1. Ti3Mn2Hg (P4/mmm): PBEsol+DMFT at 600 K with a fixed double counting magnetic-ion contribution to the states at the poorer edge of the DMFT gap (0 if there is no gap or a wide band sets it) 0.00 %
2. O₄SnZr (P2/c, no. 13): HSE06 calculated lowest direct bandgap 5.47 eV, calculated density 6.25 g/cm³, ΔE vs. competing phases 37 meV atom⁻¹